Computed values

compound & symmetry & case & method & mean transverse normal strain [%] \\
\hline
delafossite CuInO2 & R-3m & -2% uniaxial strain along [0001] & PBE & 0.841 \\
rhombohedral CdSnS$_{2}$ & #160 & [1-100] axis strained uniaxially by -0.75% & PBE+D3(BJ) & 0.281 \\
Ge2InSbTe5 & P3m1 & -1.6% uniaxial strain along [1-100] & r2SCAN+rVV10 & 0.586 \\
rhombohedral ScGa$_{2}$AlO$_{6}$ & #146 & [0001] axis strained uniaxially by -2.4% & PBEsol & 0.544 \\
trigonal HfSnS$_{2}$Se$_{2}$ & #156 & [11-20] axis strained uniaxially by -1.5% & r2SCAN+D3(BJ) & 0.327 \\
trigonal ordered Sn$_{0.25}$Si$_{0.25}$Ge$_{0.5}$ & #156 & [11-20] axis strained uniaxially by +2.4% & PBE & -0.499 \\
chalcopyrite CuInSe$_{2}$ & #122 & [110] axis strained uniaxially by +2.25% & PBE & -0.705 \\
trigonal ordered In$_{0.5}$Al$_{0.5}$N & #156 & [1-100] axis strained uniaxially by +2.25% & PBEsol & -0.591 \\
rhombohedral Ni$_{4}$AgCuSn$_{2}$ & #166 & [0001] axis strained uniaxially by +1.5% & PBEsol & -0.404 \\
tetragonal Nb$_{2}$CN & #129 & [001] axis strained uniaxially by -2.4% & r2SCAN & 0.431 \\
Zr4Al2CN & P-3m1 & -1.5% uniaxial strain along [11-20] & PBEsol & 0.349 \\
beta-PbO$_{2}$ & - & [110] axis strained uniaxially by +1.6% & PBE & -0.172 \\
trigonal MgZn$_{5}$O$_{6}$ & #156 & [1-100] axis strained uniaxially by +3% & PBEsol & -1.108 \\
delafossite CuTaN2 & R-3m & -3% uniaxial strain along [1-100] & r2SCAN & 0.621 \\
hexagonal Co$_{2}$MoVP$_{4}$ & #187 & [0001] axis strained uniaxially by +1.5% & LDA & -0.501 \\
trigonal WNbS$_{2}$Te$_{2}$ & #156 & [11-20] axis strained uniaxially by -2% & rVV10 & 0.432 \\
rhombohedral ordered Sn$_{0.25}$Ge$_{0.75}$ & #160 & [0001] axis strained uniaxially by +2% & PBEsol & -0.366 \\
SnGe & I-4m2 & +2.4% uniaxial strain along [110] & PBE & -0.573 \\
trigonal GeBiSb$_{3}$Te$_{7}$ & #156 & [1-100] axis strained uniaxially by -1.6% & rev-vdW-DF2 & 0.527 \\
rhombohedral Sn$_{4}$As$_{3}$ & #166 & [1-100] axis strained uniaxially by +2.4% & PBEsol & -0.767 \\
rhombohedral ordered Na$_{0.6}$Li$_{0.4}$F & #166 & [0001] axis strained uniaxially by +4.5% & PBEsol & -0.973 \\
rhombohedral Mg$_{2}$TiGeO$_{6}$ & #146 & [0001] axis strained uniaxially by -0.8% & PBEsol & 0.156 \\
rhombohedral ordered Ga$_{0.5}$Al$_{1.5}$O$_{3}$ & #146 & [0001] axis strained uniaxially by +2% & PBEsol & -0.387 \\
NbWAl10 & R-3 & -2% uniaxial strain along [0001] & r2SCAN & 0.465 \\
wurtzite InN & - & [0001] axis strained uniaxially by +3% & PBE & -0.712 \\
HfNb2N3 & I4/mmm & +1% uniaxial strain along [001] & PBEsol & -0.135 \\
orthorhombic Nb$_{2}$O$_{5}$ & #59 & [001] axis strained uniaxially by +2% & PBEsol & -0.324 \\
Rh5B4 & P63/mmc & -1% uniaxial strain along [11-20] & r2SCAN & 0.419 \\
pyrophanite (MnTiO$_{3}$) & - & [0001] axis strained uniaxially by -1% & PBEsol & 0.261 \\
RuIrCo & P3m1 & -1% uniaxial strain along [11-20] & PBEsol & 0.232 \\
trigonal ordered GaTe$_{0.5}$Se$_{0.5}$ & #164 & [1-100] axis strained uniaxially by +0.75% & PBE+D3(BJ) & -0.169 \\
SnPt2Te6 & P-3m1 & -1.6% uniaxial strain along [0001] & PBE+D3(BJ) & 0.438 \\